DFT results

Y3BO in C2/m, #12 by DFT (PBEsol) → density 5.05 g/cm³, energy above competing phases 155 meV/atom, states at Fermi level 0.93 per eV per atom
Li2CaO in P4/nmm, #129 by r2SCAN meta-GGA → resistivity at 300 K of a square wire 8 nm wide in r2SCAN 27.3 μΩ cm
YCoGe2 in Cmcm, #63 by r2SCAN meta-GGA → resistivity at 300 K of a square wire 8 nm wide in r2SCAN 22.2 μΩ cm
Mg3B4 in R-3m, #166 by rev-vdW-DF2 → net magnetic moment 0.00 μB/atom